WC run on trigonal Fe8Mo3Ti in P3m1 finished: density of states N(E) averaged over approximately EF ± 0.4 eV = 1.385 states/eV per atom
GGA-PBE run on A15 V3As in Pm-3n, (110) biaxial strain, ε∥ = +1.5%, ε⊥ = 0 finished: lowest optical phonon frequency at Γ (imaginary shown as negative) = 136.4 1/cm
DFT-LDA run on α-germanium telluride, uniaxial strain ∥ [11-20]: +1.5% finished: calculated direct band gap = 0.547 eV
r²SCAN run on trigonal ordered Sc0.5Ga0.5N in P3m1, in the unit cell of InGaN2 finished: lowest optical phonon frequency at Γ (imaginary shown as negative) = 137.9 1/cm
GGA-PBE run on cubic Ga4Mn4Nd3 in I-43m finished: enthalpy of formation = -0.26 eV atom⁻¹
SevenNet-0 (machine-learned potential) run on orthorhombic PrNa2Te2F in Cmmm (remark: without LO-TO splitting) finished: highest optical phonon frequency at Γ = 165 1/cm
GGA-PBE run on tetragonal Fe2Si5 in P4/mmm finished: density of states N(E) averaged over approximately EF ± 0.4 eV = 0.389 states/eV per atom
GGA-PBEsol run on trigonal CoFeO2 in P3m1, +1.5% strain along [0001], no Poisson relaxation finished: net magnetization = 1.75 μB/atom
GGA-PBE run on monoclinic GaIn5As6 in Cm, +3.6% (001) biaxial strain finished: total energy per atom referenced to zero strain = 22.71 meV/atom, mean in-plane normal stress in the tension-positive convention = 3.362 GPa
PW91 run on monoclinic lutetium oxide in C2/m finished: calculated energy band gap = 3.91 eV; vs measured: Lu2O3 (Ia-3): band gap 5.5 eV
PET-OMAD-S (machine-learned potential) run on tetragonal InBSb2 in P-4m2, +1% (001) biaxial strain (remark: without LO-TO splitting) finished: highest optical phonon frequency at Γ = 483 1/cm
GGA-PBE run on tetragonal ordered Ba0.5Sr0.5PbO3 in P4/mmm (remark: doubtful) finished: density of states N(E) averaged over approximately EF ± 0.2 eV = 0.145 states/eV per atom